formula & symmetry & functional & result \\
\hline
CoNiH2 & R-3m & r2SCAN meta-GGA & magnetization M 0.34 μB per atom \\
CdFeTe$_{2}$ & #26 & r²SCAN+rVV10 & ρ$_{calc}$ 5.65 g/cm3; formation energy with respect to competing phases 116 meV per atom; cohesive energy 3.01 eV/atom \\